The 14 non-hydroxyl O atoms (those within 4 Å of the defect) at interstitial H (charge +1; as a hydroxyl; nearest metals Zn at 2.4 Å, Zn at 2.4 Å, Zn at 2.5 Å, Ga at 2.6 Å and Zn at 2.6 Å) in amorphous oxide with a metal composition of In:Ga:Zn = 1:3:6 was studied in r2SCAN meta-GGA (remark: not checked against measurements; a learned potential made the glass; without the cell's charged background, about 0.2 eV higher per unit of positive charge), where its mean initial-state O 1s binding-energy shift (relative to the same atoms without the defect) equals -0.12 eV.